First-principles data

compound & system & functional & remark & result \\
\hline
F-43m phase of GaSb with Si-for-Sb substitution at 6.25% of the Sb positions (doping level 1.1×10²¹ cm⁻³) & neutral dopants in a periodic supercell, lattice constants fixed at the undoped r2SCAN+rVV10 values, without SOC & r2SCAN meta-GGA & not checked against measurements & Fermi level below the valence band edge 0.380 eV; Fermi level below the conduction band edge 0.889 eV \\
SiGe (F-43m) with Cd on 6.25% of the Si sites (1.5×10²¹ cm⁻³) & ordered alloy, periodic array of neutral dopants, at the undoped r2SCAN lattice, no spin-orbit coupling & r2SCAN meta-GGA & not checked against measurements & Fermi level below the valence band edge (undoped host with as many holes in rigid bands) 0.673 eV; density of states at the Fermi level (undoped host with as many holes in rigid bands) 7.8e+21 per eV per cm³ \\
carbon-doped BAs (F-43m) with a dopant concentration of 5.7×10²⁰ atoms/cm³ (1.56% of the arsenic replaced) & periodically repeated neutral dopants, lattice constants fixed at the undoped r2SCAN values, no SOC & TASK on r2SCAN geometries & not checked against measurements & Fermi level below the valence band edge 0.279 eV; Fermi level below the conduction band edge 1.854 eV \\
BAs (F-43m) with Ge on 6.25% of the As sites (2.3×10²¹ cm⁻³) & periodic array of neutral dopants, at the undoped r2SCAN lattice, no spin-orbit coupling & TASK on r2SCAN geometries & not checked against measurements & Fermi level below the valence band edge (undoped host with as many holes in rigid bands) 0.669 eV; density of states at the Fermi level (undoped host with as many holes in rigid bands) 5.8e+21 per eV per cm³ \\
phosphorus-doped CdTe (F-43m) with a dopant concentration of 4.5×10²⁰ atoms/cm³ (3.12% of the tellurium replaced) & neutral dopants in a periodic supercell, lattice constants fixed at the undoped r2SCAN+rVV10 values, without SOC & LAK on r2SCAN geometries & not checked against measurements & Fermi level below the valence band edge 0.119 eV; Fermi level below the conduction band edge 1.499 eV \\
2H-phase WSe$_{2}$ (P63/mmc) with 6.25% substitution of Sb for Se (dopant density 2.0×10²¹ cm⁻³) & layered bulk crystal, periodic neutral dopants, pristine r2SCAN+rVV10 cell, no SOC & TASK on r2SCAN+rVV10 geometries & not checked against measurements & Fermi level below the valence band edge (undoped host with as many holes in rigid bands) 0.460 eV; density of states at the Fermi level (undoped host with as many holes in rigid bands) 1.1e+22 per eV per cm³ \\
magnesium-doped AlSb (F-43m) with a dopant concentration of 5.4×10²⁰ atoms/cm³ (3.12% of the aluminum replaced) & neutral dopants in a periodic supercell, lattice constants fixed at the undoped r2SCAN+rVV10 values, without SOC & r2SCAN meta-GGA & not checked against measurements & Fermi level below the valence band edge (undoped host with as many holes in jellium) 0.174 eV \\
InAlP$_{2}$ (P-4m2) with 1.56% of the P sites occupied by C (3.4×10²⁰ cm⁻³) & ordered alloy supercell, periodic charge-neutral doping, pristine r2SCAN lattice constants, SOC not included & LAK on r2SCAN geometries & not checked against measurements & Fermi level below the valence band edge (undoped host with as many holes in jellium) 0.141 eV \\
hexagonal 2H-WS$_{2}$ (P63/mmc) with S sites 2.08% occupied by Sb (7.7×10²⁰ dopants/cm³) & layered bulk crystal, periodic neutral dopants, pristine r2SCAN+rVV10 cell, no SOC & LAK on r2SCAN+rVV10 geometries & not checked against measurements & Fermi level below the valence band edge (undoped host with as many holes in jellium) 0.437 eV \\
AlSb (F-43m) with Be on 3.12% of the Al sites (5.4×10²⁰ cm⁻³) & periodic array of neutral dopants, at the undoped r2SCAN+rVV10 lattice, no spin-orbit coupling & LAK on r2SCAN geometries & not checked against measurements & Fermi level below the valence band edge (undoped host with as many holes in jellium) 0.180 eV \\
F-43m phase of GaSb with Cd-for-Ga substitution at 6.25% of the Ga positions (doping level 1.1×10²¹ cm⁻³) & neutral dopants in a periodic supercell, lattice constants fixed at the undoped r2SCAN+rVV10 values, without SOC & TASK on r2SCAN geometries & not checked against measurements & Fermi level below the valence band edge (undoped host with as many holes in rigid bands) 0.415 eV; density of states at the Fermi level (undoped host with as many holes in rigid bands) 4.5e+21 per eV per cm³ \\
Cd-substituted γ-InSe (R3m, 2% Cd on the In site, 3.4×10²⁰ cm⁻³) & bulk layered crystal, periodic neutral dopants, site beside 3 Se and 1 In (upper half of its layer, along z), undoped r2SCAN+rVV10 lattice, site symmetry 3m, no SOC & LAK on r2SCAN+rVV10 geometries & not checked against measurements; another form is close in energy, and other methods may prefer it & Fermi level below the valence band edge (undoped host with as many holes in jellium) 0.237 eV \\